Formula; Method; Remark; Electron barrier from the first layer into the second [eV]
Ba0.5Pb0.5Zr0.75Ti0.25O3/LaAl0.5Lu0.5O3 on CaZrO3(001); a dielectric-dependent hybrid with spin–orbit coupling; this method failed a lab check: barrier for electrons; 2.454